Simulation summary

| Formula | Theory | Remark | Adsorption energy relative to the free atom (negative = bound) [eV] |
|---|---|---|---|
| lone Ir adatom on biaxially stretched single-layer WS₂ (3% tensile strain) | HSE06+D3(BJ)//r²SCAN+rVV10 | the same calculation in r2SCAN+rVV10 missed its lab check on metal adatoms | -2.894 |
| a single Pb adatom on graphene | GGA-PBEsol | the same calculation in r2SCAN+rVV10 missed its lab check on metal adatoms | -0.425 |
| a single Al adatom on monolayer 1T-SnS2 | GGA-PBEsol | the same calculation in r2SCAN+rVV10 missed its lab check on metal adatoms | -3.990 |
| isolated Pt adatom on Pt(111) with 0.25 ML N | GGA-PBEsol | the same calculation in r2SCAN+rVV10 missed its lab check on metal adatoms; the added element's arrangement is assumed | -4.325 |
| lone Ag adatom on biaxially stretched single-layer MoS₂ (3% tensile strain) | GGA-PBEsol | the same calculation in r2SCAN+rVV10 missed its lab check on metal adatoms | -0.871 |
| a single Rh adatom on Pd(111) | GGA-PBEsol | the same calculation in r2SCAN+rVV10 missed its lab check on metal adatoms | -4.362 |
| single Ta adatom on bare CoSi2(111), ending in a Si-Co-Si trilayer | rev-vdW-DF2 | the same calculation in r2SCAN+rVV10 missed its lab check on metal adatoms | -8.166 |
| single W adatom on the Cu_0.75Ga_0.25 top layer of Cu(111) | r²SCAN+rVV10 | this method missed its lab check on metal adatoms; functionals disagree on its spin; the added element's arrangement is assumed | -3.123 |
| single Mo adatom on the Al_0.75Zr_0.25 top layer of Al(111) | GGA-PBEsol | the same calculation in r2SCAN+rVV10 missed its lab check on metal adatoms; the adatom is metastable, as it's lower once it enters or rearranges the surface; functionals disagree on its spin; the added element's arrangement is assumed | -3.521 |
| single adsorbed platinum atom on (0001)-oriented ruthenium strained 1.5% in biaxial tension | RPBE | the same calculation in r2SCAN+rVV10 missed its lab check on metal adatoms | -4.730 |
| single Ge adatom on Ge(100)-(2×1), with one H on each dimer atom | HSE06+D3(BJ)//r²SCAN+rVV10 | not checked against measurements | -2.733 |
| lone tungsten adatom on a pseudomorphic Ir monolayer film on Rh(111) | r²SCAN+rVV10 | this method missed its lab check on metal adatoms; the program warned about an electronic state; the slab's magnetism may be an artefact; the added element's arrangement is assumed | -6.751 |
| single Ag adatom on the bare anatase TiO₂(101) surface | HSE06+D3(BJ)//r²SCAN+rVV10 | the same calculation in r2SCAN+rVV10 missed its lab check on metal adatoms; the program warned about an electronic state | -0.910 |
| individual platinum atom adsorbed on the (110) surface of tantalum under an equibiaxial compressive strain of 3% | GGA-PBEsol | the same calculation in r2SCAN+rVV10 missed its lab check on metal adatoms | -7.652 |
| isolated W adatom on Ag(110) | GGA-PBEsol | the same calculation in r2SCAN+rVV10 missed its lab check on metal adatoms; the adatom is metastable, as it's lower once it enters or rearranges the surface | -3.649 |
| isolated Sb adatom on Nb(110) | GGA-PBEsol | not checked against measurements | -4.696 |